Calculated properties

| Compound | Symmetry | Case | Method | Remark | Result | experimental value |
|---|---|---|---|---|---|---|
| HfSn2C3 | P3m1 | - | MS0 | - | mean atomic volume 16.1 Å³ per atom | - |
| CdNi2Ga | P4/mmm | - | HSE06 | - | frequency of the lowest Γ-point optical mode (negative values denote imaginary frequencies) 106.0 cm⁻¹ | - |
| TaTi5C6 | P-3m1 | - | PBEsol | - | mean atomic volume 10.1 Å³ per atom | - |
| CsRb2LuI6 | R3 | - | r2SCAN | - | mean atomic volume 53.4 Å³ per atom | - |
| In2Ga2AlP5 | R3m | - | AM05 | - | enthalpy of formation -0.32 eV atom⁻¹ | - |
| RuCoAl | Cmcm | - | optB88-vdW | - | DOS within ~0.2 eV of EF 1.053 states/eV per atom; spin polarization near the Fermi level -31.44 %; maximum local spin moment 1.535 μ_B | - |
| Sc2InN3 | P-3m1 | at a pressure of 4 GPa | r2SCAN0 | - | theoretical minimum vertical band gap 4.332 eV | - |
| PtSeSO8 | Cm | +1.6% biaxial strain in (010), no Poisson relaxation | r2SCAN+D3(BJ) | - | frequency of the lowest Γ-point optical mode (negative values denote imaginary frequencies) 66.50 cm⁻¹ | - |
| In3AlP4 | I-42m | on the lattice of In3AlAs4 | r2SCAN | without LO-TO splitting | highest Γ-point phonon frequency 354 cm⁻¹ | - |
| ordered Sn0.6Ge0.2Si0.2 | R3m | under +5.4% shear between [1-100] and [0001] | GFN1-xTB (tight binding) | - | E_strain 4.788 meV/atom; shear stress 0.899 GPa | - |
| SnS2 | Fd-3m | - | B1WC | - | theoretical Eg 2.06 eV | SnS2 (P-3m1): band gap 2.2 eV (n-type) |
| BaTiAs2 | P63/mmc | - | WC | - | enthalpy of formation -0.92 eV atom⁻¹ | - |
| Ca3Mg3In2 | P-62m | - | PBEsol | - | K0 32 GPa | - |
| RbF2 | I4/mmm | - | r2SCAN+D4 | - | mean atomic volume 18.5 Å³ per atom | - |
| Hf2Ge | I4/mcm | - | r2SCAN+rVV10+SOC | - | enthalpy of formation -0.75 eV atom⁻¹ | - |
| NbTa2Mo | Fm-3m | - | HSE12s+SOC | - | theoretical Eg 0.00 eV | - |
| alpha-NiS | P63/mmc | - | HSEsol | - | frequency of the lowest Γ-point optical mode (negative values denote imaginary frequencies) 120.0 cm⁻¹ | - |
| NbVW | I4mm | on the lattice of VCrW | r2SCAN | without LO-TO splitting | highest Γ-point phonon frequency 329 cm⁻¹ | - |
| Al4PAs2Sb | P-42m | - | PBEsol | - | K0 70 GPa | - |
| InGa3Sb2As2 | Pmm2 | - | r2SCAN | - | DOS within ~0.4 eV of EF 0.030 states/eV per atom; frequency of the highest optical mode at Γ in the computed cell 242.5 cm⁻¹; excess enthalpy over a mechanical mixture of Pmm2 InGa3As4 and Pmm2 InGa3Sb4 30.30 meV/atom | - |
| TaCrSiC3 | P3m1 | - | PBEsol | - | frequency of the lowest Γ-point optical mode (negative values denote imaginary frequencies) 88.94 cm⁻¹ | - |
| rock salt BaO | - | - | HSE06+BSE | - | real part of the complex refractive index at 589 nm with excitonic effects 2.159 | refractive index 1.98 (rock-salt, at 589 nm) |
| CaCuIn2 | Cmcm | - | r2SCAN | - | longest center-to-vertex distance in the In coordination polyhedron 3.497 angstrom | - |
| KNa2N9 | C2/m | - | PBEsol | - | density ρ 1.808 g/cm³; mean nearest-neighbour (NN) spacing 1.537 angstrom; lattice parameter along the a axis 6.591 angstrom; unit-cell edge length b 11.44 angstrom; lattice constant c 5.578 angstrom; angle between the a and c axes of the conventional cell 112.7 ° | - |